Simulation summary

We ran TM on a neutral Nb-on-Ta antisite in TaNb5C3 in R3 (36-atom cell) (remark: doubtful: the average over energy may be far from the value at the Fermi level itself, and can even change the other way) and found that its density of states within about 0.4 eV of the Fermi level is 0.448 states/eV per atom.
When HfTaNi6 in P-6m2 is calculated with r2SCAN meta-GGA, the density of states within about 0.4 eV of the Fermi level is 0.435 states/eV per atom.
We ran DFT (PBEsol) on Pd2Sn2Te7Se in P1 and found that its density of states within about 0.4 eV of the Fermi level is 0.458 states/eV per atom.
When Ni substituting for Ir (site 1 of 2) in Ir2Co3 in P-6m2 (25% Ni) is calculated with r2SCAN meta-GGA, the density of states within about 0.4 eV of the Fermi level is 0.887 states/eV per atom, the spin polarisation near the Fermi level is -37.34 %, the net spin moment of the cell is 13.86 μB and the largest spin moment on one atom is 2.036 μB.
When Cs substituting for Ba (next to 8 As and 6 Pd) in Ba2Pd3As3 in Immm (1 in 8) is calculated with DFT (PBEsol), the density of states within about 0.4 eV of the Fermi level is 0.416 states/eV per atom.
We ran optB86b-vdW on Hf substituting for Y (Hf_Y) (next to 8 Mg and 6 Y) in Y4Mg5Sr in No. 123 (1 in 16) and found that its density of states within about 0.4 eV of the Fermi level is 1.017 states/eV per atom.
We ran DFT-LDA on Ti3Nb3Al10 in Cmmm and found that its density of states within about 0.4 eV of the Fermi level is 0.557 states/eV per atom.
We ran HSE06 hybrid DFT on a neutral Au vacancy in Ni7Au2 in P-31m (27-atom cell) and found that its density of states within about 0.4 eV of the Fermi level is 0.282 states/eV per atom, its spin polarisation near the Fermi level is -34.07 %, its net spin moment of the cell is 18.76 μB and its largest spin moment on one atom is 1.091 μB.
We ran HSE06 hybrid DFT on Si substituting for Fe in D019 Fe3Ga in P63/mmc (1 in 18) and found that its density of states within about 0.4 eV of the Fermi level is 0.357 states/eV per atom, its spin polarisation near the Fermi level is -31.43 %, its net spin moment of the cell is 47.49 μB and its largest spin moment on one atom is 3.028 μB.
We ran DFT-LDA on ordered Ti0.5Zr0.5Se1.75Te0.25 in No. 6 and found that its density of states within about 0.4 eV of the Fermi level is 0.320 states/eV per atom.
We ran TASK on Au5Pd2Mg in No. 55 and found that its density of states within about 0.4 eV of the Fermi level is 0.233 states/eV per atom.
We ran DFT-LDA on Mg substituting for Al (Mg_Al) in AlTa3C2 in No. 194 (12.5% Mg) and found that its density of states within about 0.4 eV of the Fermi level is 0.246 states/eV per atom.
We ran r²SCAN+D3(BJ) on CuFr2F5 in No. 123 (remark: doubtful: the cell's symmetry or starting geometry may have kept it from a lower structure) and found that its density of states within about 0.4 eV of the Fermi level is 0.251 states/eV per atom and its spin polarisation near the Fermi level is 49.78 %.
We ran r2SCAN meta-GGA on a neutral Al-on-Ni antisite in Ni3Al in P63/mmc (24-atom cell) and found that its density of states within about 0.4 eV of the Fermi level is 0.780 states/eV per atom, its spin polarisation near the Fermi level is -8.18 % and its largest spin moment on one atom is 0.102 μB.
When W substituting for Ta (W_Ta) in MoNbTaP3 in No. 156 (1 in 4) is calculated with WC, the density of states within about 0.4 eV of the Fermi level is 0.379 states/eV per atom.
When Ga substituting for In (Ga_In) in InVNbC in No. 164 (25% Ga) is calculated with DFT-LDA, the density of states within about 0.4 eV of the Fermi level is 0.584 states/eV per atom.
We ran HSE06 hybrid DFT on neutral Se on the I site (Se_I) in Mo3Se3I in No. 148 (28-atom cell) and found that its density of states within about 0.4 eV of the Fermi level is 0.403 states/eV per atom.
When SnTi4PN2 in No. 187 is calculated with r2SCAN meta-GGA, the density of states within about 0.4 eV of the Fermi level is 0.520 states/eV per atom.
When Ga2VO4 in No. 74 is calculated with HSE06 hybrid DFT, the density of states within about 0.4 eV of the Fermi level is 0.066 states/eV per atom and the largest spin moment on one atom is 2.315 μB.
We ran r²SCAN+SOC on Mo15CuN16 in No. 156 and found that its density of states within about 0.4 eV of the Fermi level is 0.401 states/eV per atom.
We ran rVV10 on neutral Si on the Co site (Si_Co) in HfCoFeSi2 in No. 119 (25-atom cell) and found that its density of states within about 0.4 eV of the Fermi level is 0.551 states/eV per atom.
When Al9Y2Sr in No. 166 is calculated with r2SCAN meta-GGA, the density of states within about 0.4 eV of the Fermi level is 0.417 states/eV per atom.
When Mo substituting for Pt (Mo_Pt) in L12 AgPt3 in No. 221 (1 in 24) is calculated with r2SCAN meta-GGA, the density of states within about 0.4 eV of the Fermi level is 0.745 states/eV per atom.
When Sb substituting for S (Sb_S) in Ti2N2S in No. 194 (1 in 6) is calculated with r2SCAN meta-GGA, the density of states within about 0.4 eV of the Fermi level is 0.153 states/eV per atom.